Calculated properties

Compound	Symmetry	Case	Theory	Result
Ta₄As₃	#12	(100) surface plane	r2SCAN+rVV10	electron work function 4.11 eV
NaMgScTeSe₂	#166	-	HSE06 hybrid DFT	calculated minimum direct band gap 1.69 eV
InMo3Se6	P-62m	-	r2SCAN meta-GGA	ΔEf -0.57 eV/atom
Ba₂ZrTe₂Se₂	#55	(111) surface plane	r2SCAN+rVV10	γ_surf 0.55 J m-2
HgAl2GeAs4	I-42m	temperature: 300	r2SCAN meta-GGA	largest eigenvalue of κ_lat (r2SCAN, phonon BTE, T = 300 K) 6.73 W/(m·K); isotope-pure κph at room temperature, averaged over directions (BTE, r2SCAN) 6.36 W/(m·K); Γ_4ph/Γ_total of heat-carrying phonons at room temperature (r2SCAN, BTE) 17.8 %; phonon mean free path at which the normalized cumulative κL reaches 0.5 (BTE with r2SCAN, T = 300 K) 71.7 nm; phononic thermal conductivity κph parallel to the crystallographic a axis at room temperature from the BTE at the r2SCAN level 6.73 W/(m·K); κL along b at room temperature (r2SCAN, phonon BTE) 6.73 W/(m·K)
TiRe₄N₃	#187	-	r2SCAN meta-GGA	ρ 15.84 g/cm^3; ΔE vs. competing phases 53 meV/atom; cohesive energy per atom 6.67 eV/atom; N(EF) 0.23 per eV per atom
Ga2Ti2O7	I4/m	-	r2SCAN meta-GGA	atomic volume 11.3 Å³/atom
K₆NaCaSc(CN₂)₆	#10	-	HSE06 hybrid DFT	calculated bandgap energy 4.56 eV
ScHfN₂	#123	element: Hf	r2SCAN, harmonic	RMS displacement of Hf along one axis at 298 K (r2SCAN) 0.049 Å
KY₂S₃	#164	-	r2SCAN meta-GGA	bulk modulus B 59 GPa
LaNiO2(O2)	P-1	-	r2SCAN+U	ΔEf -1.90 eV/atom
Bi₃Rh₃O₁₁	#164	-	r2SCAN meta-GGA	ρ 8.91 g/cm^3; ΔE vs. competing phases 102 meV/atom; cohesive energy per atom 4.18 eV/atom; N(EF) 0.49 per eV per atom
TiNb₂SbTe₆	#42	-	r2SCAN+rVV10	ρ 7.78 g/cm^3; ΔE vs. competing phases 25 meV/atom; cohesive energy per atom 4.19 eV/atom
Tl₄SnTe₃	#140	-	HSE06 hybrid DFT	calculated bandgap energy 0.22 eV
Sc₃CoC₄	#71	-	DFT (PBEsol)	ρ 4.66 g/cm^3; ΔE vs. competing phases -63 meV/atom; N(EF) 0.40 per eV per atom
Zr₄CN₃	#139	-	DFT (PBEsol)	calculated bandgap energy 0.00 eV